At the r²SCAN+rVV10 level, the reaction N-InMe2* + N2H4 → N-InMe(NHNH2)* + CH4 (co-reactant's ligand exchange; following N-H* + InMe3 → N-InMe2* + CH4; the grafted In is bonded to one N and two NH2 of the surface) on β-Si3N4(0001) surface with 6.0 NH2/nm² and 6.0 NH/nm² (slab area 1.50 nm² per cell) shows a highest occupied orbital energy E_HOMO of the reacted slab (vacuum level at zero, any gaseous product desorbed) of -4.62 eV, an E_LUMO of the reacted slab vs. vacuum (any gas-phase product removed) of -1.08 eV and an outward dipole moment change Δμ per cell after the reaction step, relative to the surface before it, excluding any gas-phase product of -0.16 e Å.
According to r²SCAN+rVV10, the etch step (*Ge)GeH2(OH) + H2O(g) → *GeH + GeH2(OH)2(g) (H2O breaking the last Ge-Ge back bond) on H-Ge(111) surface with each top Ge atom singly terminated (supercell cross-section 1.25 nm²) (remark: its k-points omit Γ, so the gap may be too wide) has a slab HOMO energy vs. vacuum before the reaction step of -4.89 eV, a vacuum-aligned LUMO level of the starting slab of -3.41 eV and a top of the slab's occupied states relative to vacuum at the end of the step, with any evolved gas removed of -4.69 eV.
According to r²SCAN+rVV10, the reaction O-GeMe3* + H → O-GeMe2* + CH4 (ligand's removal by a hydrogen atom; following O-H* + GeMe4 → O-GeMe3* + CH4; the grafted Ge is bonded to one O of the surface) on α-cristobalite SiO2(101) with 4.9 single silanols per nm² (1.63 nm² cell) has a highest occupied orbital energy E_HOMO of the reacted slab (vacuum level at zero, any gaseous product desorbed) of -5.33 eV, an E_LUMO of the reacted slab vs. vacuum (any gas-phase product removed) of -3.37 eV and an outward dipole moment change Δμ per cell after the reaction step, relative to the surface before it, excluding any gas-phase product of -0.08 e Å.